compound  method  result
Si(0)–Si(+2)–O pathway for silicon migration at the rough interface of (001)-oriented silicon with SiO₂ (entry 30: Si–Si = 2.35 Å, Si–O–Si = 144°)  HSE  formation energy referenced to the atom in crystalline Si 4.25 eV
Ge migration along the Si⁰–Si²⁺–O path at a rough Si(001)/SiO₂ interface (entry 30, Si–Si bond length 2.35 Å, Si–O–Si bond angle 144°)  HSE  formation energy referenced to the atom in crystalline Si 2.81 eV
Bi hopping along Si⁰-Si¹⁺-O at a Si(001)/SiO2 interface, model B (entry 66: Si-Si 2.44 Å, Si-O-Si 167°)  r2SCAN (VASP, on a learned potential's structure, mesh: 4)  formation energy referenced to the atom in crystalline Si 2.18 eV
antimony diffusion along the Si³⁺–O–Si⁴⁺ bridge (no. 6, bond angle 131°) in SiO₂/Si(110) interface model A  r2SCAN (VASP, relaxed, arrangements: 5, force limit: 0.03, spin orbit: False)  formation energy referenced to the atom in crystalline Si 2.69 eV
S diffusion via the O–Si⁴⁺–S_O path in a-SiO₂ (model A, around site 144, ∠Si–O–Si = 174° and 131°)  HSE  formation energy referenced to the atom in crystalline Si 2.41 eV; energy change ΔE of the diffusion jump -2.36 eV; diffusion barrier 0.11 eV
boron migrating along Si⁰-Si²⁺-O (entry 29, with 2.36 Å Si-Si bond and 143° Si-O-Si angle) at the model B interface between (001) silicon and SiO₂ at a strain of -1.2%  HSE  formation energy referenced to the atom in crystalline Si 2.05 eV
gallium migrating across site 19 along the 150° Si²⁺-O-Si²⁺ bridge in thick Si(001)/SiO₂ interface model E  HSE06 (CP2K, on relaxed structures, arrangements: 3, force limit: 0.02, spin orbit: False)  formation energy referenced to the atom in crystalline Si 2.87 eV
P migration along the Si⁰-Si³⁺-O path at a rough Si(001)/SiO₂ interface (entry 2, Si-Si bond length 2.27 Å, Si-O-Si angle 124°)  HSE  formation energy referenced to the atom in crystalline Si 2.96 eV; energy change ΔE of the diffusion jump 2.09 eV; diffusion barrier 2.27 eV
O migration along the Si²⁺–Si³⁺–O path at the Si(001)/SiO₂ interface (model B, entry 16, Si–Si distance 2.32 Å, Si–O–Si angle 138°)  r2SCAN (VASP, relaxed, arrangements: 3)  formation energy referenced to the atom in crystalline Si -1.98 eV
As migration along the Si⁰–Si²⁺–O path at a rough Si(001)/SiO₂ interface (entry 27, Si–Si bond length 2.45 Å, Si–O–Si bond angle 142°)  HSE  formation energy referenced to the atom in crystalline Si 0.8 eV; energy change ΔE of the diffusion jump 0.880 eV; diffusion barrier 2.16 eV
H jump between two O neighbors of Si⁴⁺ at a thick (001) Si/SiO₂ interface (structure D, around site 16, Si-O-Si = 131° and 139°)  HSE  formation energy referenced to the atom in crystalline Si -0.02 eV; energy change ΔE of the diffusion jump 0.600 eV; diffusion barrier 1.21 eV
K hopping along Si²⁺-O-Si⁴⁺ at a Si(001)/SiO2 interface, model A (across 15: Si-O-Si 142°)  r2SCAN (VASP, on a learned potential's structure, mesh: 2)  formation energy referenced to the atom in crystalline Si -6.19 eV